{"formula": "ErPdBi", "sg": "F-43m", "xc": "HSE06 hybrid DFT", "elastic tensor component C33 [GPa]": 140, "elastic tensor component C44 [GPa]": 47.5, "elastic tensor component C66 [GPa]": 47.5}